DFT results

crystal & symmetry & method & calculated onset above band gap [eV] & onset of direct absorption at 10 per μm [eV] & direct absorption at 589 nm [per μm] & efficiency of an ideal solar cell 0.5 μm thick by direct absorption [%] \\
\hline
CuVS3 & Pnma & r2SCAN shifted to the HSE06 gap & 0.12 & 1.03 & 34 & 22.1 \\